Calculated properties

We ran PBEsol on chalcopyrite silver aluminum disulfide (at 1 GPa) (remark: without LO-TO splitting) and found that its highest optical phonon frequency at Γ is 443 cm^-1. When Mg₅SSe₃Te (space group R3m) is calculated with r2SCAN (remark: without LO-TO splitting), the highest optical phonon frequency at Γ is 380 cm^-1.